Calculated properties

crystal; symmetry; case; theory; remark; result
MgHf4Zn; P4/mmm, tetragonal; -; HSE06; -; DOS within ~0.2 eV of E_F 0.575 states/eV per atom
(1 0 0) Pt8PdCu2 surface; C2/m, monoclinic; 13.4 Å thin film; v2-sregTM; -; DOS within ~0.2 eV of E_F 1.327 states/eV per atom
(10-10) CaCuSn surface; P-62m, hexagonal; 12.7 Å thin film; PBEsol; -; DOS within ~0.2 eV of E_F 0.540 states/eV per atom
ScTiGe4; -; (010) slab, about 9 Å thick, orientation given in the ordered crystal's axes, with lutetium in place of the outermost scandium; optB88-vdW; -; DOS within ~0.2 eV of E_F 0.622 states/eV per atom
TiTaZnC; -; (11-20) slab, about 9 Å thick, orientation given in the ordered crystal's axes, with zirconium in place of the outermost titanium; PBEsol; -; DOS within ~0.2 eV of E_F 0.581 states/eV per atom
(1 0 0) Sr2IrO3 surface; Immm, orthorhombic; 7.3 Å thin film; HSEsol; -; DOS within ~0.2 eV of E_F 0.251 states/eV per atom
(0001) AgAl surface; P6_3/m, hexagonal; 9.4 Å thin film; PBEsol; -; DOS within ~0.2 eV of E_F 0.286 states/eV per atom
WSnS2Te2; Cm, monoclinic; free-standing 2D crystal, 3 ML; r2SCAN+rVV10; -; DOS within ~0.2 eV of E_F 0.356 states/eV per atom
(1 0 0) NiAl2 surface; C2/m, monoclinic; 19.3 Å thin film; PBEsol; doubtful; DOS within ~0.2 eV of E_F 0.488 states/eV per atom
Y2CuSe; Cmcm; (100) surface, 15.4 Å film; r2SCAN; -; DOS within ~0.2 eV of E_F 0.707 states/eV per atom
(1 0 0) Nb5Fe surface; Cmmm, orthorhombic; 4.5 Å thin film; MS-B86bl; -; "DOS within ~0.2 eV of E_F 1.328 states/eV per atom; spin polarisation in the vicinity of the Fermi level -3.64 %; highest spin magnetic moment among all atomic sites 0.666 Bohr magnetons"
PtNi2; Cmcm; (001) surface, 9.2 Å film; r2SCAN+rVV10; -; "DOS within ~0.2 eV of E_F 1.112 states/eV per atom; spin polarisation in the vicinity of the Fermi level -71.12 %; highest spin magnetic moment among all atomic sites 1.015 Bohr magnetons"
Zr2MoAu; P4/mmm; (110) surface, 9.6 Å film; SCAN+rVV10; -; DOS within ~0.2 eV of E_F 0.825 states/eV per atom
(1 0 0) V5Sn surface; Cmmm, orthorhombic; 4.3 Å thin film; v2-sregTM; -; DOS within ~0.2 eV of E_F 1.126 states/eV per atom
(11-20) CoNiCu2 surface; P3m1, trigonal; 7.4 Å thin film; PBEsol; -; "DOS within ~0.2 eV of E_F 0.973 states/eV per atom; spin polarisation in the vicinity of the Fermi level -57.49 %; highest spin magnetic moment among all atomic sites 1.867 Bohr magnetons"
ErTiGe; -; (001) slab, thickness ≈ 8 Å, Y substituted for the outermost Er; r2SCAN; -; DOS within ~0.2 eV of E_F 0.650 states/eV per atom